Simulation summary

adsorbed CH3N(CH)N on Pt(111) by rev-vdW-DF2 => shortest C–Pt bond length between adsorbate and surface 2.06 Å, shortest N–Pt bond length between adsorbate and surface 1.94 Å, max. C-H bond length (adsorbate) 1.10 Å, max. C-N bond length (adsorbate) 1.47 Å, length of the N–N bond in the adsorbed state 1.27 Å